Ag7(SeO4)4 in Pm by DFT-r2SCAN => cell volume per atom 14.6 Å3/atom
MnTaN2 in Cmcm by DFT-r2SCAN => cell volume per atom 10.3 Å3/atom
TiWReAu in P4/nmm by DFT-r2SCAN => cell volume per atom 15.8 Å3/atom
NaAlO2 (sodium aluminum dioxide) in Pbca by DFT-r2SCAN => cell volume per atom 12.0 Å3/atom